Calculated properties

Co3OCl4 (I212121) / r²SCAN+U / site magnetic moment (max.) 2.47 Bohr magnetons / saturation magnetisation μ_0M_s 0.00 T / energy gain of the FM state over the most stable alternative spin configuration -41 meV per magnetic atom
Cl<sub>3</sub>CsTi (C2/m) / r²SCAN+U / average volume per atom 29.3 Å3/atom
CH<sub>2</sub>B<sub>2</sub>O<sub>2</sub> (I2<sub>1</sub>2<sub>1</sub>2<sub>1</sub>) / DFT (PBE) / enthalpy of formation -1.20 eV/atom
CsAtF6 (R-3) / r²SCAN+rVV10 / average volume per atom 18.2 Å3/atom
CsI<sub>4</sub>Tl (I4/mcm) / r²SCAN+rVV10 / theoretical direct gap E<sub>g</sub>^dir 0.68 eV
LaMgCo4 (F-43m) / r2SCAN meta-GGA / magnetic moment per atom 0.88 μB per atom
K4EuMgTe4 (I222) / DFT (PBE) / theoretical direct gap E<sub>g</sub>^dir 0.42 eV
GeLiNaO<sub>3</sub> (Cc) / DFT (PBE) / magnetic moment per atom 0.00 μB per atom
YFe2Co3 (P6/mmm) / r2SCAN meta-GGA / average volume per atom 14.2 Å3/atom
TlF (Pbcm) / DFT (PBE) / magnetic moment per atom 0.00 μB per atom
Be<sub>3</sub>P<sub>2</sub> (Ia-3) / r2SCAN meta-GGA / magnetic moment per atom 0.00 μB per atom
LaMgPtSn (F-43m) / DFT (PBE) / average volume per atom 22.8 Å3/atom
B<sub>3</sub>Bi<sub>2</sub>O<sub>10</sub>P (P1) / r2SCAN meta-GGA / crystal density 5.35 g/cm³ / formation energy ΔE<sub>cp</sub> relative to the most competing phases 54 meV atom⁻¹ / cohesion energy 5.60 eV/atom
CrO<sub>6</sub>RuSr<sub>2</sub> (P4/mmm) / r2SCAN meta-GGA / theoretical direct gap E<sub>g</sub>^dir 0.53 eV
ScNiBeN (P4/nmm) / DFT (PBE) / magnetic moment per atom 0.00 μB per atom
F<sub>8</sub>GePd (C2), compare: mixture / BEEF-vdW against the same mixture / formation energy from competing phases (BEEF-vdW) 72 meV atom⁻¹